{"formula": "As1 S2 Sc3", "sg": "P-3m1, trigonal", "case": "Sb replacing As (Sb_As), sublattice concentration 1/4", "xc": "GGA-PBEsol", "substitution energy E_sub [eV]": 1.37}